[DFT-PBEsol] S grain-boundary diffusion in the Σ = 11 (113)[1-10] symmetric tilt GB of FCC Cu (remark: the same calculation in r2SCAN missed its lab check): segregation energy referenced to the solute's lowest-energy site in bulk Cu (negative values favor segregation) = -0.34 eV